DFT results

Task: estimate the MACE-MPA-0 (machine-learned potential) result for CuIn2Sn2 (space group C2/c) (under uniaxial strain of -1.5% in the [010] direction).
Answer: strain energy 0.628 meV/atom and uniaxial normal stress (compression negative) -0.572 GPa